DFT results

Q: What does DFT (PBEsol) give for θ-TaN (P-6m2)?
A: The elastic constant C33 is 871.4 GPa, the elastic constant C44 is 252.7 GPa, the Poisson's ratio (Hill average) is 0.216, the longitudinal speed of sound in a polycrystal is 6.819 km/s, the transverse speed of sound in a polycrystal is 4.104 km/s and the elastic Debye temperature is 614.7 K.